Computed values

layered hexagonal (held flat) Al0.75Sc0.25N with Mg on 8.33% of the cation sites and Ti on 8.33% of the cation sites, stress-free, one quasi-random Al28Sc12Ti4Mg4N48 cell / DFT-PBEsol (remark: not checked against measurements) / lattice constant a: 3.434 Å / lattice constant c: 4.269 Å
SiI3OH* → SiI3* + OH* on hex. MoSi2(10-11) (Si-term.) / harmonic transition-state theory on RPBE//rev-vdW-DF2 (remark: the surface itself rearranges; the reactant is unbound in this method, so this means little) / log10 of the forward rate constant in s⁻¹ (200 °C): -2.3 / log10 of the forward rate constant in s⁻¹ (300 °C): 0.2 / log10 of the forward rate constant in s⁻¹ (400 °C): 2.0
cubic GaP, Si_Ga–H_i, charge 0, C3v symmetry, atom: the defect's Si, with 1 H and 4 P as neighbours / DFT-r2SCAN / on-site force constant (stiffest axis, with all other atoms held): 16.0 eV/Å² / on-site force constant (middle axis, with all other atoms held): 15.9 eV/Å² / on-site force constant (softest axis, with all other atoms held): 13.8 eV/Å²
a-In–Ga–Zn–O with cation ratio In:Ga:Zn = 1:3:6, H atom (of a hydroxyl; nearest O at 0.987 and 1.75 Å; its O has Ga at 2.00 Å (which has 5 O), Zn at 2.10 Å (4 O), Zn at 2.15 Å (3 O)) at interstitial H (charge -1; as a hydroxyl; nearest metals Zn at 2.6 Å, Zn at 2.6 Å, Zn at 2.6 Å, Ga at 2.6 Å and Zn at 2.8 Å) / DFT-r2SCAN (remark: such values missed their lab check, which had only other elements; a learned potential made the glass; it may ionize in a larger cell; metals trap two of the electrons, and in HSE06 such forms are almost never as stable as charge +1; includes a lasting rearrangement of the glass) / quadrupole coupling C_Q of ²H: 0.225 MHz / field-gradient asymmetry η: 0.03
Au(111) (clean surface), ordered monolayer of the sulfonic acid C8H18O3S (R-SO3H → RSO3* + ½ H2, R = octyl) / BEEF-vdW on rev-vdW-DF2 geometries (remark: not checked against measurements; without the herringbone reconstruction; a small difference, which magnifies errors) / reaction energy per added molecule (on going from 3.43 to 3.92 per nm², negative if favourable): -0.2 eV / reaction energy per added molecule (on going from 3.92 to 4.58 per nm², negative if favourable): -0.4 eV
reaction Ti(CH3)Cl3* + SiI3* → Ti(CH3)Cl2* + SiClI3* on Si/Ti-terminated C54-TiSi2(131) (axes a < b < c) / RPBE//rev-vdW-DF2 (remark: the barrier may be far too high, as the top wasn't joined to the reactant; no saddle, as the path falls straight to the products; a reactant or product has no intact minimum) / energy of the proposed path's top above the separately adsorbed reactants: 1.96 eV
α-Al2O3 (R-3c), Mg on Al's site next to Zn on Al's site, charge 0, spin 1, about C1 symmetry, nucleus: Zn with 6 O at 1.92 to 2.24 Å, part of the defect, 2.24 Å from the atom with the most spin / DFT-HSE06 / net spin on the atom (in its Voronoi cell): 0.137 electrons / net s spin on the atom (in its PAW sphere): -0.026 electrons / net p spin on the atom (in its PAW sphere): -0.022 electrons / net d spin on the atom (in its PAW sphere): 0.188 electrons
SiHI2(ads) on Mo3Si(110) (Si-term., 3.0 CO/nm² preadsorbed), lateral cell area: 1.35 nm² / optB88-vdW//rev-vdW-DF2 (remark: the same calculation in rev-vdW-DF2 missed its lab check on clean surfaces; an adsorbed state may be short-lived) / change in adsorption energy from the clean surface (positive if weaker): -0.04 eV
adsorbed H2 on the Al-terminated ZrAl3(110) slab in the D0₂₃ structure / rev-vdW-DF2 / H-H bond length within the adsorbate: 0.75 Å
amorphous Ga-Zn-O with Ga:Zn = 1:1, Ga atom (bonded to 5 O at 1.90 to 2.09 Å), no defects, quench #7 / LAK on r2SCAN geometries (remark: such values missed their lab check; a learned potential made the glass) / quadrupole coupling C_Q of ⁷¹Ga: -18.7 MHz
amorphous HfF4, reaction Hf(NMe2)3* + F* + Ga(NMe2)3(g) → Hf(NMe2)4* + GaF(NMe2)2(g) at a top Hf atom (originally bonded to 6 F), A = 1.39 nm² per surface cell / RPBE//r2SCAN+rVV10 (remark: not checked against measurements; a state may be metastable; one site of one small amorphous model) / reaction energy of the ligand's uptake: -0.13 eV
otherwise clean GaSb(110), reaction PH3(g) + CH3* → PH2* + CH4(g) (exchange with a surface group; the molecule's H atom bonds to the surface group's C atom, and the rest of the molecule stays on the surface) at a surface Ga atom, a neighbouring Sb bears H, 1.58 nm² cell / r2SCAN+rVV10 (remark: not checked against measurements) / activation barrier (from the adsorbed state): 1.25 eV / transition-state energy (relative to the separated reactants): 0.39 eV / reverse barrier (from the adsorbed products): 1.35 eV